Nb4N5 [I4/m], (100) facet, slab thickness = 3.4 Å by HSE06 (remark: doubtful: it includes the strain energy of another functional's geometry) => surface energy per unit area 1.8 J/m²
Ba2TaS2Se2 [I4/mmm], (100) facet, slab thickness = 11.9 Å by r²SCAN => average nearest-neighbour interatomic distance 2.696 Å, extent of the slab's atomic coordinates along the surface normal 9.897 Å, smallest interatomic separation 2.250 Å
Cu2BiSbS2F4 [Amm2] by vdW-DF-cx (remark: doubtful: it relaxed to a cell whose proportions differ from the given one's by over 8%) => calculated band gap Eg 1.7 eV
In2Al2BAs5 [R3m], Ge atom occupying an In lattice site (Ge_In) (site 2 of 2), sublattice concentration 1/8 by LDA (remark: doubtful: it includes the strain energy of another functional's geometry) => substitutional energy 0.6 eV
ordered AgCl0.75Br0.25 [I-42m], Se atom occupying a Cl lattice site (Se_Cl) (site 2 of 2), sublattice concentration 1/12 by r2SCANh => calculated largest energy gap near the Fermi level 1.512 eV, calculated gap between the highest occupied and lowest unoccupied levels 0.000 eV
Pd3Ga [P63/mmc] by PBEsol => compression modulus 188 GPa
BaIrCu [C2/m], Sr atom occupying a Ba lattice site (Sr_Ba), sublattice concentration 1/12 by PET-OMat-S (machine-learned potential) => substitutional energy -0.2 eV
Sc5Sb4Bi [Immm] by PBEsol => DOS near EF (about ±0.4 eV) 0.222 states/eV per atom
Y4Co2Pd [C2/m] by PBEsol => calculated band gap Eg 0.0 eV
Sc2Pt5Ge [Pbam] by r²SCAN => a-axis lattice constant 5.654 Å, unit-cell parameter b 11.27 Å, c lattice constant 4.011 Å
Ca2PbI6 [P-31m], neutral Pb on the Ca site (Pb_Ca), 27-atom supercell, elemental reference states by TM (remark: doubtful: it includes the strain energy of another functional's geometry) => energy of formation 3.1 eV
AuSnSbTe3 [P2_1/m], (010) facet, slab thickness = 8.6 Å by vdW-DF2 (remark: doubtful: it includes the strain energy of another functional's geometry) => surface energy per unit area 0.1 J/m²
ScCu6O8 [Fm-3m], neutral Sc vacancy, 60-atom cell by HISS => DOS near EF (about ±0.4 eV) 0.344 states/eV per atom
Ca2Pt7CuP3 [I-4m2], neutral missing Pt atom (v_Pt) (site 2 of 4), 26 atoms per supercell by HSE06 => DOS near EF (about ±0.4 eV) 0.312 states/eV per atom
Ti4C3Bi [R-3m], (11-20) facet, slab thickness = 6.3 Å by LDA (remark: doubtful: it includes the strain energy of another functional's geometry) => surface energy per unit area 2.7 J/m²
hexagonal Ga2S3 by LDA (remark: doubtful: it includes the strain energy of another functional's geometry) => formation energy from the elements -0.8 eV atom⁻¹; vs experiment: Ga2S3 (Cc): formation enthalpy = -122.8 kcal/mol (298 K)
ordered Sn0.25Si0.25Ge0.5 [P3m1], neutral missing Ge atom (v_Ge) (next to 3 Ge and 1 Sn), 32 atoms per supercell by r2SCAN+rVV10 => DOS near EF (about ±0.4 eV) 0.199 states/eV per atom
ordered In0.75Ga0.25As0.875Sb0.125 [Cm], neutral As on the Ga site (As_Ga) (site 2 of 2), 48-atom supercell, elemental reference states by mBEEF (remark: doubtful: it includes the strain energy of another functional's geometry) => energy of formation 1.7 eV
CdZnGeO4 [Cm], neutral missing Cd atom (v_Cd) (5-fold site), 28 atoms per supercell by AM05 => net spin magnetic moment per cell 1.997 μB, largest local magnetic moment (spin contribution) 0.357 μB
BaLa2S4 [I-42d], Cl atom occupying a S lattice site (Cl_S), sublattice concentration 1/16 by PBEsol => substitutional energy 0.4 eV
NaSr4B3N6 [Im-3m], neutral Sr self-interstitial (Sr_i), 28 atoms per supercell by r2SCAN+D3(BJ)-ATM => calculated largest energy gap near the Fermi level 1.486 eV, calculated gap between the highest occupied and lowest unoccupied levels 0.537 eV
BiSb11Te12 [C2/m], two solute atoms far from each other by r2SCAN+D3(BJ) => calculated gap between the highest occupied and lowest unoccupied levels 0.000 eV
LaRuFeSi2 [I-4m2], (100) facet, slab thickness = 4.1 Å by vdW-DF-cx => DOS near EF (about ±0.2 eV) 0.708 states/eV per atom, spin polarisation of the electronic states near the Fermi level -21.26 %, largest local magnetic moment (spin contribution) 1.439 μB
Fe5Co4Ge [C2/m], (100) surface, 5.7 Å film by PBEsol+DMFT => maximum dynamically screened moment of a d shell in the paramagnetic state 2.724 μB, max. d-shell μ_inst 2.878 μB
ordered GaP0.125As0.5Sb0.375 [Cm], neutral missing Ga atom (v_Ga) (site 5 of 8), 32-atom supercell, elemental reference states by MACE-MPA-0 (machine-learned potential) => energy of formation 1.6 eV
Ca4Pt2Pd [R-3m] by PET-OMat-S (machine-learned potential) => compression modulus 52 GPa
ordered TaMoS1.5Se2.5 [P3m1], neutral Ta on the Mo site (Ta_Mo) (site 2 of 2), 36 atoms per supercell by HSE06 => DOS near EF (about ±0.4 eV) 0.377 states/eV per atom
Si4CGe3 [P-4m2], neutral missing C atom (v_C), 64-atom supercell, elemental reference states by PET-MAD-S 1.6 (machine-learned potential) => energy of formation 0.2 eV
SbTe [P-3m1], Ti atom occupying a Sb lattice site (Ti_Sb) (site 3 of 3), sublattice concentration 1/18 by r2SCAN+D3(BJ) (remark: doubtful: the moment doesn't fit the electron count, so bands are partly filled on this k-mesh) => net spin magnetic moment per cell 0.556 μB, largest local magnetic moment (spin contribution) 0.159 μB
Tl4InBr5 [I4/m], (110) facet, slab thickness = 22.0 Å by HSE06 => surface energy per unit area 0.1 J/m²
PtCu3 [R-3m] by N12 => DOS near EF (about ±0.2 eV) 0.338 states/eV per atom
zinc-blende CdS [F-43m], Pd substituting for Cd, 1 in 16 by HSE06 (remark: doubtful: it includes the strain energy of another functional's geometry) => substitutional energy 2.5 eV